[r2SCAN] ZrTiCo [Pnma]: average interband ε2 from 800 to 2500 nm = 36.4, volume-normalized absorption cross-section of a small spherical particle in water, averaged over λ = 700–1350 nm = 4.24 μm² per μm³, volume-normalized absorption cross-section of a small spherical particle in water, averaged over λ = 400–700 nm = 9.8 μm² per μm³
[r2SCAN] Re2BiO6 [C2/c, no. 15]: average interband ε2 from 800 to 2500 nm = 12.6, volume-normalized absorption cross-section of a small spherical particle in water, averaged over λ = 700–1350 nm = 11.93 μm² per μm³, volume-normalized absorption cross-section of a small spherical particle in water, averaged over λ = 400–700 nm = 13.8 μm² per μm³
[r2SCAN] V2GaC [P63/mmc]: average interband ε2 from 800 to 2500 nm = 25.3, volume-normalized absorption cross-section of a small spherical particle in water, averaged over λ = 700–1350 nm = 5.9 μm² per μm³, volume-normalized absorption cross-section of a small spherical particle in water, averaged over λ = 400–700 nm = 10.6 μm² per μm³
[r2SCAN] Th4Ge3S [I4/mmm, no. 139]: average interband ε2 from 800 to 2500 nm = 10.5, volume-normalized absorption cross-section of a small spherical particle in water, averaged over λ = 700–1350 nm = 7.8 μm² per μm³, volume-normalized absorption cross-section of a small spherical particle in water, averaged over λ = 400–700 nm = 13.8 μm² per μm³
[r2SCAN] La4Te3S [R-3m]: average interband ε2 from 800 to 2500 nm = 20.5, volume-normalized absorption cross-section of a small spherical particle in water, averaged over λ = 700–1350 nm = 21.4 μm² per μm³, volume-normalized absorption cross-section of a small spherical particle in water, averaged over λ = 400–700 nm = 20.4 μm² per μm³
[r2SCAN] Bi2Sc4O [I4/mmm, no. 139]: average interband ε2 from 800 to 2500 nm = 24.6, volume-normalized absorption cross-section of a small spherical particle in water, averaged over λ = 700–1350 nm = 9.3 μm² per μm³, volume-normalized absorption cross-section of a small spherical particle in water, averaged over λ = 400–700 nm = 13.1 μm² per μm³
[r2SCAN] CuIr2Sc3 [Cmmm, no. 65]: average interband ε2 from 800 to 2500 nm = 32.3, volume-normalized absorption cross-section of a small spherical particle in water, averaged over λ = 700–1350 nm = 5.6 μm² per μm³, volume-normalized absorption cross-section of a small spherical particle in water, averaged over λ = 400–700 nm = 21.6 μm² per μm³
[r2SCAN] Sn2CuNiLa [P4/nmm, no. 129]: average interband ε2 from 800 to 2500 nm = 21.6, volume-normalized absorption cross-section of a small spherical particle in water, averaged over λ = 700–1350 nm = 8.5 μm² per μm³, volume-normalized absorption cross-section of a small spherical particle in water, averaged over λ = 400–700 nm = 16.8 μm² per μm³